Calculated properties

Crystal; Symmetry; Case; Functional; Result
tetragonal Rb2ZnGeSe4; I-42m, No. 121; (100) in-plane biaxial strain of -3%; PET-MAD-S 1.6 (machine-learned potential); "E_strained − E_unstrained 11.31 meV atom⁻¹; mean in-plane stress σ_∥ (positive = tensile) -2.207 GPa"
orthorhombic silicon dioxide; C2221, No. 20; +3% strain applied along the [001] axis; BKS (force field); "E_strained − E_unstrained 3.103 meV atom⁻¹; tension-positive uniaxial stress 2.040 GPa"
B2AsSb; P-4m2; +3% shear strain between [100] and [001]; TM; "E_strained − E_unstrained 5.224 meV atom⁻¹; shear stress σ_s 3.591 GPa"
rhombohedral GeBi2Te4; R-3m, No. 166; -0.5% strain applied along the [0001] axis; rVV10; "E_strained − E_unstrained 0.088 meV atom⁻¹; tension-positive uniaxial stress -0.175 GPa"
4H-tin(IV) sulfide; -; +0.75% shear, axes [1-100] and [11-20]; r2SCAN+D3(BJ)-ATM; "E_strained − E_unstrained 0.202 meV atom⁻¹; shear stress σ_s 0.370 GPa"
tetragonal cadmium diarsenide; I4122, No. 98; +0.8% strain applied along the [001] axis; r²SCAN; "E_strained − E_unstrained 0.334 meV atom⁻¹; tension-positive uniaxial stress 0.526 GPa"
rhombohedral graphite (carbon); -; +1.12% shear, axes [1-100] and [11-20]; optB88-vdW; "E_strained − E_unstrained 1.516 meV atom⁻¹; shear stress σ_s 4.948 GPa"
cubic barium yttrium oxide; Fd-3m, No. 227; (110) in-plane biaxial strain of +2.25%; GGA-PBEsol; "E_strained − E_unstrained 8.812 meV atom⁻¹; mean in-plane stress σ_∥ (positive = tensile) 3.818 GPa"
rhombohedral NaLi2BiI6; R3, No. 146; (0001) in-plane biaxial strain of +3%; GGA-PBEsol; "E_strained − E_unstrained 5.296 meV atom⁻¹; mean in-plane stress σ_∥ (positive = tensile) 0.788 GPa"
tetragonal MgSnO2; I4mm, No. 107; biaxially strained by +1% in the (100) plane, cell otherwise fixed; r2SCAN+D3(BJ); "E_strained − E_unstrained 1.453 meV atom⁻¹; mean in-plane stress σ_∥ (positive = tensile) 1.346 GPa"
tetragonal hafnium diantimonide; P4/nmm, No. 129; +2.25% shear, axes [110] and [001]; PET-OMAD-S (machine-learned potential); "E_strained − E_unstrained 1.671 meV atom⁻¹; shear stress σ_s 1.005 GPa"
MgGa2HfO6; R3; -1.2% uniaxial strain along [11-20]; GGA-PBEsol; "E_strained − E_unstrained 1.026 meV atom⁻¹; tension-positive uniaxial stress -2.578 GPa"